Calculated properties

Calculations on HfO2(010) [Pbca] on an OsAl2(001) substrate with r2SCAN+rVV10 yield an interfacial work of separation of 2.63 J/m^2, a minimum distance across the interface d_min of 1.76 angstrom and an interface dipole of 0.48 eV. Calculations on rhombohedral MoS2(0001) on a PtS(112) substrate with r2SCAN+rVV10 yield an interfacial work of separation of 0.39 J/m^2, a minimum distance across the interface d_min of 2.55 angstrom and an interface dipole of -0.51 eV.